First-principles data

- MgCd3S4 (space group R3m): TASK computed smallest valence-to-conduction band gap at the same k-point 2.983 eV
- CrPt (space group No. 123), -3% uniaxial deformation along [001], cell otherwise fixed: LDA computed bandgap 0.00 eV
- ordered Cd<sub>0.4</sub>Zn<sub>0.6</sub>S<sub>0.6</sub>Se<sub>0.4</sub> (space group No. 160): PBEsol hole eff. mass (directional harmonic avg.) 0.294 m₀
- Hf<sub>6</sub>NiAs<sub>2</sub> (space group No. 189), at the lattice parameters of Ti<sub>6</sub>NiAs<sub>2</sub>: HISS D(E) averaged from about 0.2 eV below to about 0.2 eV above E<sub>F</sub> 0.400 states/eV per atom
- ZnO (space group F-43m), +2.25% shear strain between [110] and [001]: PBEsol mean nearest-neighbour distance 1.970 Å, minimum first-shell coordination distance d<sub>min</sub> of O 1.970 Å, maximum distance from O to its first-shell neighbors 1.972 Å
- PbS (space group R3m): PBEsol hole eff. mass (directional harmonic avg.) 0.559 m₀ [experiment: PbS (Fm-3m): hole mass 0.1 m_e (approximate)]
- C<sub>10</sub>H<sub>10</sub>F<sub>6</sub>IN<sub>2</sub>P (space group No. 12), -1.5% (100) biaxial strain: CAM-B3LYP computed smallest valence-to-conduction band gap at the same k-point 7.787 eV
- VIrSe<sub>4</sub> (space group No. 12): HSE06 net magnetization 0.15 μB/atom
- Co<sub>2</sub>Ni<sub>2</sub>Cu<sub>3</sub> (space group No. 44), uniaxial strain ∥ [001]: -1.5%: PBEsol net magnetization 0.60 μB/atom
- LiAuH2S2 (space group Pm), at 9 GPa: PBEsol computed bandgap 0.82 eV
- CrAu<sub>7</sub> (space group No. 123): PBEsol formation enthalpy 0.04 eV per atom
- 9R-BaGeO<sub>3</sub>: LDA hole eff. mass (directional harmonic avg.) 1.726 m₀
- Cd<sub>3</sub>PbS<sub>4</sub> (space group No. 221): MS1 D(E) averaged from about 0.2 eV below to about 0.2 eV above E<sub>F</sub> 0.110 states/eV per atom
- CsGaCl<sub>3</sub> (space group No. 225): PBEsol conduction-band effective mass 0.31 m₀
- Ti<sub>3</sub>Pt<sub>2</sub>NiSi<sub>3</sub> (space group No. 156), uniaxial strain ∥ [11-20]: -2%: r²SCAN computed bandgap 0.90 eV
- Li<sub>4</sub>Cu<sub>3</sub> (space group No. 139): HSE12s V/N 14.9 Å³ per atom
- LiScTaCoCu2Al3 (space group Pm): r²SCAN density ρ 6.135 g/cm^3, mean nearest-neighbour distance 2.474 Å, a-axis lattice constant 6.237 Å, lattice parameter b 3.839 Å, c-axis lattice parameter 6.342 Å, lattice parameter β (conventional cell) 117.0 degrees
- cubic Laves phase UIr<sub>2</sub>: r²SCAN net magnetization 0.69 μB/atom
- Pb4SSe2Te (space group Imma), Imma order with 46% unlike pairs: PBEsol V/N 29.0 Å³ per atom
- C<sub>5</sub>Br<sub>8</sub>F<sub>4</sub>N<sub>2</sub>O (space group No. 15): LDA V/N 18.3 Å³ per atom
- CCl<sub>2</sub>F<sub>3</sub>I (space group No. 64): LDA (remark: doubtful) conduction-band effective mass 3.17 m₀
- ordered Ca<sub>3</sub>Mo<sub>0.5</sub>W<sub>1.5</sub>O<sub>9</sub> (space group No. 146): PBEsol (remark: doubtful) hole eff. mass (directional harmonic avg.) 6.593 m₀
- TaRh (space group No. 51): PBEsol bulk elastic modulus 260 GPa
- kyanite (Al<sub>2</sub>SiO<sub>5</sub>), +2% (001) biaxial strain: r²SCAN (remark: doubtful: a label or description may not fit the structure that was computed) computed bandgap 6.37 eV [experiment: unstrained Al2SiO5 (kyanite, P-1): band gap 9.4 eV (300 K, normal-incidence specular reflectance)]
- SrFe<sub>2</sub>O<sub>4</sub> (space group No. 74): HSE06 formation enthalpy -1.86 eV per atom
- C8Br8O2Te2 (space group P-1): r2SCAN+D3(BJ) formation enthalpy 0.06 eV per atom
- AuZnAs (space group No. 111): PBEsol V/N 19.0 Å³ per atom
- Pb<sub>3</sub>ZnTe<sub>4</sub> (space group No. 215): LDA V/N 40.8 Å³ per atom
- ZrNb<sub>2</sub>VN<sub>4</sub> (space group No. 10), ferromagnetic configuration: PBEsol net magnetization 0.08 μB/atom
- Mg<sub>2</sub>Sc<sub>3</sub>MnS<sub>8</sub> (space group No. 166), under 3 GPa pressure: LDA (remark: doubtful: the smearing may have much effect on the result) net magnetization 0.28 μB/atom
- C<sub>24</sub>H<sub>22</sub>N<sub>2</sub>O<sub>4</sub> (space group No. 2): rVV10 lowest ω<sub>opt</sub>(Γ) (< 0 if imaginary) 26.89 cm-1
- Y4Sn3Si5 (space group C2): optPBE-vdW D(E) averaged from about 0.4 eV below to about 0.4 eV above E<sub>F</sub> 0.427 states/eV per atom